compound & system & method & remark & ⁷¹Ga QCC (C_Q) [MHz] \\
\hline
a-InGaZnO4 at a low density of 5.24 g/cm³ & Ga atom (bonded to 4 O at 1.81 to 1.90 Å) (the higher in coupling of 2 such), defect-free, melt-quenched sample 4 & r2SCAN with semicore states & such values missed their lab check; a learned potential made the glass; the sign means little, as η is near 1 & 20.1 \\